GaAsP<sub>2</sub>S<sub>6</sub> (space group R3); rVV10; wavenumber of the lowest-lying optical phonon at the Brillouin zone centre (negative if imaginary): 35.23 1/cm
carbon (space group Fd-3m), +3.6% shear strain between [110] and [001]; DFT-PBEsol; computed E<sub>gap</sub>: 3.9 eV [lab value: unstrained C (diamond, Fd-3m): band gap 5.48 eV (CVD)]